First-principles data

At the HSE level, Li3GdNb20O32 [P1] shows a calculated direct band gap of 0.54 eV.
At the HSE level, In2GaAlAs4 [P2221] shows a calculated direct band gap of 1.16 eV and a calculated SOC-corrected band gap of 1.05 eV.